* WZ InP: r2SCAN+rVV10 relative energy of the rock-salt structure 231 meV/atom
* wurtzite LiI: r2SCAN+rVV10 relative energy of the rock-salt structure -1 meV/atom